Q: What does PBEsol give for MoPt₇ (space group #187)?
A: The elastic constant C33 is 420.1 GPa, the elastic constant C44 is 52.30 GPa, the Poisson's ratio (Hill average) is 0.375, the longitudinal speed of sound in a polycrystal is 4.441 km/s, the transverse speed of sound in a polycrystal is 1.987 km/s and the elastic Debye temperature is 270.3 K.

Task: estimate the PBEsol result for Nb₃TaMo₄ (space group #123).
Answer: elastic constant C33 407.3 GPa, elastic constant C44 65.53 GPa, Poisson's ratio (Hill average) 0.335, longitudinal speed of sound in a polycrystal 5.730 km/s, transverse speed of sound in a polycrystal 2.851 km/s and elastic Debye temperature 375.6 K

Q: What does r2SCAN give for Ba₂CoLiN (space group #123)?
A: The elastic constant C33 is 213.3 GPa, the elastic constant C44 is 17.36 GPa, the Poisson's ratio (Hill average) is 0.268, the longitudinal speed of sound in a polycrystal is 4.124 km/s, the transverse speed of sound in a polycrystal is 2.321 km/s and the elastic Debye temperature is 265.6 K.

Task: estimate the PBEsol result for SrBiPO₆ (space group #149).
Answer: elastic constant C33 117.8 GPa, elastic constant C44 41.34 GPa, Poisson's ratio (Hill average) 0.302, longitudinal speed of sound in a polycrystal 5.384 km/s, transverse speed of sound in a polycrystal 2.869 km/s and elastic Debye temperature 401.6 K

Task: estimate the LDA result for As₂Se₃ (space group #164).
Answer: elastic constant C33 56.17 GPa, elastic constant C44 9.60 GPa and Poisson's ratio (Hill average) 0.301
In experiments on As2Se3 (amorphous), the Poisson's ratio is 0.29.

Task: estimate the r2SCAN+rVV10 result for HfTaSe3Te (space group P3m1).
Answer: elastic constant C33 41.09 GPa, elastic constant C44 13.25 GPa and Poisson's ratio (Hill average) 0.214

Q: What does r2SCAN give for MgCdRh₈Zn₄Sn₂ (space group #139)?
A: The elastic constant C33 is 249.0 GPa, the elastic constant C44 is 96.02 GPa, the Poisson's ratio (Hill average) is 0.308, the longitudinal speed of sound in a polycrystal is 5.211 km/s, the transverse speed of sound in a polycrystal is 2.744 km/s and the elastic Debye temperature is 373.4 K.

Task: estimate the PBEsol result for ScAuGa (space group P-62m).
Answer: elastic constant C33 143.4 GPa, elastic constant C44 76.95 GPa, Poisson's ratio (Hill average) 0.275, longitudinal speed of sound in a polycrystal 4.542 km/s, transverse speed of sound in a polycrystal 2.530 km/s and elastic Debye temperature 321.2 K

Task: estimate the r2SCAN result for V₂Cr₄C₃N₃ (space group #156).
Answer: elastic constant C33 873.5 GPa, elastic constant C44 251.8 GPa, Poisson's ratio (Hill average) 0.220, longitudinal speed of sound in a polycrystal 10.26 km/s, transverse speed of sound in a polycrystal 6.150 km/s and elastic Debye temperature 1001 K

Q: What does HSE06 give for CsRbBr₂Cl₄ (space group #166)?
A: The elastic constant C33 is 27.84 GPa, the elastic constant C44 is 4.13 GPa, the Poisson's ratio (Hill average) is 0.313, the longitudinal speed of sound in a polycrystal is 2.213 km/s, the transverse speed of sound in a polycrystal is 1.154 km/s and the elastic Debye temperature is 118.9 K.

Q: What does HSE06 give for Cr2AlC MAX phase (space group P63/mmc)?
A: The elastic constant C33 is 398.6 GPa, the elastic constant C44 is 177.0 GPa, the Poisson's ratio (Hill average) is 0.201, the longitudinal speed of sound in a polycrystal is 8.880 km/s, the transverse speed of sound in a polycrystal is 5.431 km/s and the elastic Debye temperature is 811.3 K.
As measured, it has a Poisson's ratio of 0.2, a longitudinal speed of sound of 8000 m/s (approximate, from two later studies), a transverse speed of sound of 4770 m/s (211 MAX phase) and a Debye temperature of 648 K (211 MAX phase, calorimetric).

Q: What does PBEsol give for La₄In₂O (space group #139)?
A: The elastic constant C33 is 67.17 GPa, the elastic constant C44 is 7.53 GPa, the Poisson's ratio (Hill average) is 0.360, the longitudinal speed of sound in a polycrystal is 3.484 km/s, the transverse speed of sound in a polycrystal is 1.631 km/s and the elastic Debye temperature is 178.4 K.

Q: What does PBEsol give for In2B2PSb3 (space group P-4m2)?
A: The elastic constant C33 is 115.8 GPa, the elastic constant C44 is 35.02 GPa, the Poisson's ratio (Hill average) is 0.314, the Vickers hardness (empirical estimate) is 4.591 GPa, the longitudinal speed of sound in a polycrystal is 4.414 km/s and the transverse speed of sound in a polycrystal is 2.299 km/s.

Task: estimate the r2SCAN result for Sc5PdGa4 (space group P4/mmm).
Answer: elastic constant C33 108.6 GPa, elastic constant C44 65.14 GPa, Poisson's ratio (Hill average) 0.312, longitudinal speed of sound in a polycrystal 5.049 km/s, transverse speed of sound in a polycrystal 2.637 km/s and elastic Debye temperature 331.9 K

Q: What does PBEsol+U+D3(BJ) give for LaKF₄ (space group #123) (keeping the LaAgF₄ lattice)?
A: The elastic constant C33 is 102.2 GPa, the elastic constant C44 is 25.15 GPa, the Poisson's ratio (Hill average) is 0.327, the longitudinal speed of sound in a polycrystal is 5.264 km/s, the transverse speed of sound in a polycrystal is 2.667 km/s and the elastic Debye temperature is 358.2 K.

Q: What does rVV10 give for Y₂Sb₂Te₃ (space group #166)?
A: The elastic constant C33 is 44.48 GPa, the elastic constant C44 is 8.77 GPa, the Poisson's ratio (Hill average) is 0.374, the longitudinal speed of sound in a polycrystal is 2.343 km/s, the transverse speed of sound in a polycrystal is 1.050 km/s and the elastic Debye temperature is 109.1 K.